formula  space group  functional  result
ScRhZn  P-62m  r2SCAN  field gradient Vzz (Sc) -1.83 ×10²¹ V/m²; field gradient's asymmetry (Sc) 0.83; quadrupole coupling size (Sc) 9.73 MHz; highest NQR line (Sc) 1.93 MHz; field gradient Vzz (Zn) 5.18 ×10²¹ V/m²; field gradient's asymmetry (Zn) 0.50
Fe6NiPt  Cmmm  r2SCAN  mean Bader basin volume (Fe) 11.2 Å³; mean Bader basin volume (Ni) 12.4 Å³; mean Bader basin volume (Pt) 18.8 Å³
Ni2Si  Cmcm  r2SCAN  reflectance (450 nm) 47 %; reflectance (550 nm) 55 %; reflectance (633 nm) 61 %; reflectance (650 nm) 61 %
AgCrO4  P21/c  r2SCAN+rVV10 shifted to the HSE06 gap  onset of direct absorption at 10 per μm 1.75 eV; direct absorption at 589 nm 47 per μm; efficiency of an ideal solar cell 0.5 μm thick by direct absorption 25.2 %
Rb6HCl5  C2/m  HSE06  computed least direct gap 4.85 eV; computed band gap with spin-orbit coupling 4.75 eV
Ni12ZnSn3  P4/mmm  r2SCAN  electrons per atom (filled shells, Ni 3d) 8.9; band centre from the Fermi level (filled shells, Ni 3d) -1.79 eV; electrons per atom (filled shells, Zn 3d) 10; band centre from the Fermi level (filled shells, Zn 3d) -7.18 eV; electrons per atom (filled shells, Sn 5s) 1.5; band centre from the Fermi level (filled shells, Sn 5s) -8.53 eV
Ti4Pd2In5  P2/m  r2SCAN  nearest neighbours (Ti–Pd) 2.67 Å; nearest neighbours (Pd–In) 2.79 Å; nearest neighbours (Ti–In) 2.94 Å
CaNi4In  F-43m  r2SCAN  colour CIELAB (L*) 83; colour CIELAB (a*) 1; colour CIELAB (b*) 17; colour CIELAB (C*) 17